DFT results

Task: estimate the PBEsol result for a Ta-on-Nb substitution (TaNb) (site 1 of 2) in W2Nb2Ti3N7 [P3m1, No. 156] (dopant: Ta, 25%).
Answer: electronic density of states near the Fermi level (within about 0.4 eV) 0.371 states/eV per atom

Q: What does HSE06 give for a Hf-on-Zr substitution (HfZr) in ZrS (zirconium monosulfide) [P4/nmm, No. 129] (1/16 substitution)?
A: The electronic density of states near the Fermi level (within about 0.4 eV) is 0.484 states/eV per atom.